Computed values

- monoclinic ordered Ge0.5Si0.5O2 in P2/c, No. 13, V_Ge⁰, supercell size: 24 atoms: r2SCAN calculated width of the largest electronic gap close to EF 2.756 eV, calculated energy gap between occupied and unoccupied states 0.026 eV
- monoclinic Y2AlSi2 in C2/m, No. 12, V_Y⁰, (001) biaxial strain ε = +1.5%, 35-atom cell, relative to the pure elements: PBEsol formation energy E_f 4.31 eV
- TiNiSi2 in P4/mmm, Zr substituting for Ti, 25% Zr: PBEsol density of states within about 0.4 eV of the Fermi energy 0.484 states/eV per atom
- Sc4Co7Ge6 in Im-3m, neutral Ge vacancy, 34-atom cell, from the pure elements: revPBE (remark: doubtful: it includes the strain energy of another functional's geometry) formation energy E_f 2.52 eV
- InGaAsSb in R3m: r2SCAN+rVV10 calculated electronic band gap 0.00 eV
- Ba2PbHfO6 in Fm-3m, Ta substituting for Pb, 1 in 4: PBE calculated width of the largest electronic gap close to EF 2.135 eV, calculated energy gap between occupied and unoccupied states 0.000 eV
- trigonal Si6SnGe5 in P31m, No. 157: r2SCAN formation enthalpy 0.05 eV atom⁻¹
- rhombohedral ordered Cd0.5Zn0.5S in R3m, No. 160, (11-20) surface, 8.0 Å thick: Stillinger-Weber (force field) γ_surf 1.01 J/m^2
- Na in P63/mmc, (0001) surface, 15.5 Å film: PBEsol E_vac − EF 2.96 eV; vs expt.: Na (phase not stated): work function 2.75 eV (polycrystal or average over low-index faces)
- trigonal Ca3Ag3PAs2 in P3, No. 143, As_Ag⁰, supercell size: 27 atoms: optB86b-vdW calculated energy gap between occupied and unoccupied states 0.000 eV
- BiSbTe3 in C2/m, sheet, 2 layers: PBE+D3(BJ) electron affinity 4.33 eV
- GaBi, (110) slab, thickness ≈ 11 Å, Sb substituted for the outermost Bi: PBE E_vac − EF 4.31 eV